Task: estimate the DFT (LDA) result for the P_Se defect (site 3 of 4) in ordered In0.5Ga0.5Se (#156) (P doping level: 25%) (remark: doubtful).
Answer: total spin magnetic moment of the cell 0.072 Bohr magnetons and maximum local spin moment 0.019 Bohr magnetons

Task: estimate the AM05 result for the neutral V_Al defect (site 4 of 4) in InAl2N3 (#156) (periodic cell with 48 atoms) (remark: doubtful: the moment doesn't fit the electron count, so bands are partly filled on this k-mesh).
Answer: total spin magnetic moment of the cell 2.05 Bohr magnetons and maximum local spin moment 0.499 Bohr magnetons

Task: estimate the DFT-r2SCAN result for the Ga_Cd defect (site 2 of 3) in ordered Mg0.25Cd0.75Te (#160) (substituted fraction x = 1/12) (remark: doubtful: the moment doesn't fit the electron count, so bands are partly filled on this k-mesh).
Answer: total spin magnetic moment of the cell 0.630 Bohr magnetons and maximum local spin moment 0.135 Bohr magnetons

Task: estimate the DFT-PBEsol result for the Y_Zr defect in ordered Hf0.25Zr0.5Ti0.25O2 (#111) (substituted fraction x = 1/4).
Answer: total spin magnetic moment of the cell 0.999 Bohr magnetons and maximum local spin moment 0.079 Bohr magnetons